Computed values

Q: What does r2SCAN+rVV10//rev-vdW-DF2 give for the reaction HfCpCl3* + H* → HfCpCl2* + HCl* on Si-terminated HfSi(210) (axes b < c < a) (remark: the same calculation in rev-vdW-DF2 missed its lab check; a reactant or product has no intact minimum)?
A: The activation energy relative to the separately adsorbed reactants is 2.08 eV.

Task: estimate the r2SCAN+rVV10 result for the reaction O-AlMeCl* + H2O → O-AlCl(OH)* + CH4 (co-reactant's ligand exchange; following O-H* + AlMe2Cl → O-AlMeCl* + CH4; the grafted Al is bonded to one O and one OH of the surface) on hydroxylated m-HfO2(-111) with 2.3 terminal and 2.3 bridging OH groups per nm² (surface cell area 1.31 nm²) (remark: this method missed its lab check on barriers; a higher saddle may lie on the way; a lower path may exist; the barrier may be largely the molecule's release from another site).
Answer: forward reaction barrier from the adsorbed state 1.79 eV, apparent activation energy (TS relative to the separated reactants) 0.34 eV and reverse barrier from the adsorbed products 2.09 eV

Task: estimate the r2SCAN+rVV10 result for a freestanding (-111)-oriented monoclinic ZrO2 (P21/c) thin film with a thickness of 6 cation layers (with 2 H2O taken up on each face, doped with 1 La for Zr and 1 interstitial H per 44 Å² cell, dopants in the second cation layer) (remark: not checked against measurements).
Answer: energy of solution of hexagonal La2O3 with uptake of H2O and formation of monoclinic ZrO2 0.668 eV per La

Q: What does PW6B95-D3(BJ)//ωB97X-D3(BJ) (ωB97X-V for some structures) give for the gas-phase silylation WOF4 + SiH2Cl2 → WO(SiHCl2)F3 + HF (remark: not checked against measurements)?
A: The activation enthalpy at 298 K relative to the separated reactants on the singlet surface is 199.0 kJ mol⁻¹.

Q: What does ωB97M-V/SMD//B3LYP-D4 give for the cleavage of the Si–O bond in the Hf silicate model cluster SiF3-OHf(OH)3 by aqueous HF2⁻ (3 additional explicit H₂O, etchant at 1 mol L⁻¹, associative reaction path) (remark: this method missed its lab check; the change with temperature is unreliable; the metal has fewer neighbors than in many solids, so may react far more easily than its film; the metal may hold too few waters; forms with a further bridge, which can be much lower, were left out)?
A: The ΔG‡(80 °C, largest rise from reactants or any earlier minimum) is 54.9 kJ mol⁻¹ and the log10 of the pseudo-first-order Eyring rate constant per bond in s⁻¹ at 80 °C and 1 mol/L etchant is 4.7.

Q: What does harmonic transition-state theory on optB88-vdW//rev-vdW-DF2 give for HCOOH* → HCO* + OH* on C2H5/Ru(10-15) (C2H5 precoverage = 5.9 nm⁻²) (1.35 nm² surface supercell) (remark: the same calculation in rev-vdW-DF2 missed its lab check on clean surfaces' barriers; the layer rearranges into a higher form than its reference, and a lower one may exist; the layer rearranges into a lower form than its reference; the layer has a lower arrangement that the search missed; the barrier may be too high, as the path starts above the reactants' lowest state; the search may have missed a lower arrangement of the layer)?
A: The log10 kb (s⁻¹ per site, unit coverages) at 300 °C is 0.7.

Task: estimate the r2SCAN+rVV10 result for a Gd_Mo center in rhombohedral MoS2.
Answer: Bader charge of the Gd atom in charge state -1 1.62 e, Bader charge of the Gd atom in charge state -2 1.59 e and Bader charge of the Gd atom in charge state -3 1.56 e

Task: estimate the r²SCAN result for an O atom (bonded to 2 In and 1 Ga; 3.39 Å from the defect) at an O vacancy with one H 5.5 Å away (charge +1; as H on metal; the missing O was bonded to 1 In and 2 Ga; the metals nearest to the vacant site are Ga at 1.8 Å, Ga at 2.1 Å, In at 2.3 Å, Ga at 2.8 Å and Ga at 3.3 Å) in a-In–Ga–Zn–O with cation ratio In:Ga:Zn = 2:3:1 (remark: not checked against measurements; a learned potential made the glass; without the cell's charged background, about 0.2 eV higher per unit of positive charge; with the core hole its sign may differ).
Answer: initial-state chemical shift of the O 1s binding energy from its mean in the defect-free film 0.21 eV and initial-state contribution to the O 1s binding energy shift, referenced to the same atom with no defect present -0.21 eV